r2SCAN+rVV10 gives trimethylindium adsorbed on a full inhibitor layer of (dimethylamino)trimethylsilane (bound by SiMe3(NMe2) + H* → SiC3H9* + C2H7N; 2.5 per nm²) on a-HfO<sub>2</sub> with an OH site density of 6.7 sites/nm² (surface cell area 1.19 nm²) (remark: not checked against measurements; one patch of a glass that a learned potential made) a molecular adsorption energy (negative if bound) of -0.76 eV.

transition-state theory on r2SCAN+rVV10 predicts that the reaction [C4H7O2]* + Ru(EtCp)2 → EtCp* + [C4H7O2]Ru(EtCp)* (Ru(EtCp)2 = bis(ethylcyclopentadienyl)ruthenium) at a full inhibitor layer of butanoic acid (bound by nPrCOOH → C4H7O2* + ½ H2; 5.6 per nm²) on clean (100)-oriented TiN surface (at a gas pressure of 10 Pa, in a 1.78 nm² simulation cell) (remark: not checked against measurements; from a constrained structure, not a true saddle; with estimated vibrations) has a log10 of the prefactor of the reaction from the adsorbed state in s⁻¹ (250 °C) of 13.5 and a log10 of the rate constant of the reaction from the adsorbed state in s⁻¹ (250 °C) of -61.8.